In2NZr6 (Fm-3m, cubic) was studied in r²SCAN, where its volume equals 20.3 Å³/atom.
FePt4 (I4/m, tetragonal) was studied in EAM (force field), where its volume equals 14.1 Å³/atom.
Within optB88-vdW, the point defect Li_Pd (next to 2 Cu, 3 In and 7 Pd) in CuInPd4 (C2/m, monoclinic) (substitution level 1/24) is found to have a density of states within about 0.4 eV of the Fermi level of 0.452 states/eV per atom.
The point defect O_B in BCr2 (I4/mcm, tetragonal) (25% O-doped) was studied in WC, where its density of states within about 0.4 eV of the Fermi level equals 0.962 states/eV per atom.
Within HSE, the point defect Na_Ca in CaGa2O4 (Fd-3m, cubic) (substitution level 1/4) is found to have a computed widest gap near the Fermi level of 3.580 eV, a computed gap between filled and empty levels of 0.000 eV, a net spin moment of the cell of 1 μB and a largest spin moment on one atom of 0.246 μB.
Br substituting for Cl (3-fold site) in Y2NCl3 (Pbcn) (1 in 12) was studied in r2SCAN+D3(BJ)-ATM, where its substitution energy equals 0.59 eV.
Within HSE12, an Al4CuTi2(11-20) slab (R3m, rhombohedral) (7.0 Å thick) is found to have a density of states within about 0.2 eV of the Fermi level of 0.413 states/eV per atom.
Within r²SCAN, Ca3Pt4Si2 (C2/m, monoclinic) is found to have a shortest distance between two atoms of 2.332 Å.